First-principles data

r²SCAN gives Heusler Co₂TiSi a lowest antisite pair formation energy of 2.72 eV.
r2SCAN+rVV10 predicts that lutetium(III) telluride (Fddd, #70) (remark: another defect is cheaper) has a lowest antisite pair formation energy of 6.65 eV.
r2SCAN+U predicts that MnRh2O4 (Fd-3m) has a lowest antisite pair formation energy of 1.39 eV.
r²SCAN predicts that Zr₂TcFe₃ (P6₃/mmc, #194) has a lowest antisite pair formation energy of 0.29 eV.